First-principles data

crystal & symmetry & system & method & result \\
\hline
Ca2Ag6Zn & P-3m1 & (10-10) surface, 10.1 Å film & HSE12s & calculated band gap E$_{g}$ 0.0 eV \\
Mn2VPO7 & Cm & Zn substituting for Mn, 1 in 8 & DFT (r2SCAN) & a 6.433 Å; b-axis lattice constant 8.557 Å; lattice parameter c 4.802 Å; ⟨d$_{NN}$⟩ (dopant site, 6-fold coordination) 2.133 Å; relative change in mean atomic volume -0.519 % \\